Computed values

RuSbAs [Pmn2_1]; r2SCAN shifted to the HSE06 gap; n (E ∥ a, λ = 589 nm) 4.50; refractive index for 589 nm light polarised parallel to the b-axis 4.94; refractive index at 589 nm for light polarized along c 4.88
Cs3KIn2Cl6 [C2/m]; r2SCAN+rVV10 shifted to the HSE06 gap; photon energy hν at the 1 per micron onset of direct absorption 4.18 eV; theoretical E_onset − Eg 0.33 eV; photon energy hν at the 10 per micron onset of direct absorption 4.48 eV; 589 nm absorption coefficient due to k-conserving transitions 0.00 per μm; η_max of an ideal 0.5 μm thick solar cell (direct transitions only) 0.0 %